First-principles data

Compound	System	Theory	Remark	Result
Cl-Si(111) surface	reaction AsH3(g) + Cl* → AsH2* + HCl(g) (exchange with a surface group; the two bonds swap partners) at a surface Si atom, 1.15 nm² cell	rev-vdW-DF2//r²SCAN+rVV10	not checked against measurements	activation energy from the adsorbed state 2.33 eV; relative energy of the TS (separated reactants = 0) 2.18 eV; transition-state energy relative to the adsorbed products 2.02 eV; largest energy rise from any state to any later state along the reaction coordinate, including product desorption 2.33 eV
methylated amorphous SiO2 (a model of SiOCH), with 2.8 Si-CH3 and 1.4 OH per nm², carrying the product of O-H* + Ru(cymene)(chd) → O-Ru(cymene)(chd·H)*	reaction Ru(cymene)(chd·H)* + H2 → RuH(cymene)* + chd·H2, 1.45 nm² cell	r²SCAN+rVV10	not checked against measurements; a higher saddle may lie on the way; a lower path may exist; one patch of a glass that a learned potential made; the slab may have a lower form	activation barrier from the adsorbed state 0.73 eV; ETS − E(separated reactants) 0.65 eV